DFT results

In-Ga-O in the amorphous phase (In:Ga at. ratio 1:5), Ga atom (bonded to 5 O; 3.10 Å from the defect) at interstitial H (charge -1; as H on metal; nearest metals Ga at 1.7 Å, In at 2.3 Å, Ga at 2.5 Å, In at 2.8 Å and In at 3.1 Å) by DFT (r2SCAN) (remark: not checked against measurements; a learned potential made the glass; usually not the lowest form at this charge; without the cell's charged background, about 0.2 eV higher per unit of positive charge; with the core hole its sign may differ) → initial-state Ga 1s binding-energy shift (relative to its element's mean in the defect-free film) -0.11 eV, initial-state Ga 1s binding-energy shift (relative to the same atom without the defect) -0.25 eV
gas-phase reaction e + COF$_2$ → FCO + F⁺ + 2e by B2GP-PLYP-D3(BJ)//ωB97X-D3(BJ) (remark: not checked against measurements) → thermochemical threshold energy at 0 K 22.47 eV
NiCl$_2$(10$\bar{1}$4) surface with one added formula unit of NiCl$_2$, reaction Ni(py)* + 2 Cl* → NiCl2(py)(g) (py = pyridine) at the added Ni atom (originally bonded to 4 Cl), 1.44 nm² surface cell by ωB97M-V//r²SCAN+rVV10 (remark: not checked against measurements) → desorption energy of the etch product 2.11 eV
aqueous cleavage of the Si-O bond of Si(CH3)-O at a corner of the cage Si4O6, whose other corners bear H (a cluster model of a low-k organosilicate) by acid hydrolysis with H3O⁺, adduct-free direct pathway, 1 M etchant, 3 added explicit waters by ωB97M-V/C-PCM//B3LYP-D4 (remark: this method missed its lab check; probably too high, as the hydronium must stay beside the bond) → Gibbs energy barrier at 25 °C (largest rise from the reactants or any minimum reached first) 79.7 kJ/mol, log10 of the Eyring rate per bond in s⁻¹ (25 °C, 1 mol/L of etchant) -1.2
bare Mo(110) surface, CF3COOH adsorbed, 1.12 nm² supercell by transition-state theory on rev-vdW-DF2//r²SCAN+rVV10 (remark: this method missed its lab check on desorption) → Arrhenius activation energy of molecular desorption (250 °C) 2.06 eV, log10 of the rate constant of molecular desorption in s⁻¹ (150 °C) -6.0, log10 of the rate constant of molecular desorption in s⁻¹ (250 °C) -1.3, log10 of the rate constant of molecular desorption in s⁻¹ (350 °C) 1.9, log10 of the rate constant of molecular desorption in s⁻¹ (450 °C) 4.1
Sn + Hg system (two neutral atoms in free space), lowest-energy electronic solution found, vs. two non-interacting atoms by scalar-relativistic MP2 (remark: not checked against measurements) → interaction energy (2.6 Å apart) -0.414 eV
the Σ3 (55-7)/(-1-13)[1-10] asymmetric tilt grain boundary in fcc Ir by DFT (r2SCAN) (remark: this method missed its lab check) → grain boundary energy 1.4 J/m², excess volume per area 0.23 Å
hexagonal Pb$_3$CuHf$_5$ (space group P6$_3$/mcm), r2SCAN lattice parameters and atomic positions by r²SCAN + Boltzmann transport with a constant mean free path (remark: this method missed its lab check; a component's sign depends on the scattering that is assumed; may not be converged; the bands' parts of the mean Hall coefficient nearly cancel, so unequal scattering could change even its sign; so anisotropic that a polycrystal's value can lie far from the mean) → ordinary weak-field Hall coefficient at 295 K (negative if electron-like) (field along a) -1.24 ×10⁻¹⁰ m³/C, ordinary weak-field Hall coefficient at 295 K (negative if electron-like) (field along c) 0.969 ×10⁻¹⁰ m³/C, ordinary weak-field Hall coefficient at 295 K (negative if electron-like) (averaged over directions) -0.506 ×10⁻¹⁰ m³/C
β-Si$_3$N$_4$(0001) (NH$_2$: 6.0 nm⁻², NH: 6.0 nm⁻²), band of the antisymmetric N-H stretch of NH2 bonded to Si (one mode per cell) at the reacting site after the step N-H* + MoF6 → N-MoF5* + HF, cell area 1.5 nm² by rev-vdW-DF2 (remark: not checked against measurements; the product may have lower forms) → infrared intensity (per cell, field normal to the surface) 0.2 km/mol
the reaction Mo(NH)Cl3* → MoNCl3* + H* on Mo/N-terminated β-Mo2N(001) by RPBE//rev-vdW-DF2 (remark: this method puts whole depositions too far uphill; the program warned about an electronic state) → reaction energy (each species adsorbed separately) -0.08 eV
amorphous In-Ga-Zn-O (In:Ga:Zn = 3:1:2), O atom (neighbours Zn at 1.84 Å (which has 3 O), Ga at 1.86 Å (3 O), Zn at 2.13 Å (4 O); 2.45 Å from the defect) at an O vacancy (charge +1; the missing O was bonded to 1 In, 1 Ga and 2 Zn; nearest metals Ga at 1.9 Å, Zn at 2.0 Å, Zn at 2.4 Å, In at 2.6 Å and In at 3.4 Å) by HSE06 on r²SCAN geometries (remark: a learned potential made the glass; this form is never the stable one in HSE06) → net s spin on the atom (in its PAW sphere) 0.006 electrons, net p spin on the atom (in its PAW sphere) 0.060 electrons
Ni + Bi system (two neutral atoms in free space), lowest-energy electronic solution found, vs. two non-interacting atoms by scalar-relativistic CCSD(T) (remark: not checked against measurements; lacks spin-orbit coupling, which matters here) → interaction energy (1 Å apart) 197.6 eV, interaction energy (1.1 Å apart) 124.1 eV, interaction energy (1.2 Å apart) 78.26 eV, interaction energy (1.3 Å apart) 49.28 eV, interaction energy (1.4 Å apart) 31.04 eV, interaction energy (1.5 Å apart) 19.41 eV